DFT results

At the LAK on r²SCAN geometries level, an O atom (bonded to 2 Ga and 1 Zn; 3.53 Å from the defect) at interstitial H (charge -1; as a hydroxyl; nearest metals Ga at 2.3 Å, Zn at 2.6 Å, Ga at 2.7 Å, Ga at 3.0 Å and In at 3.6 Å) in low-density a-InGaZnO4 model with ρ = 5.24 g·cm⁻³ (remark: such values missed their lab check; a learned potential made the glass; metals trap two of the electrons, and in HSE06 such forms are almost never as stable as charge +1) shows a NQCC C_Q for ¹⁷O of 4.87 MHz.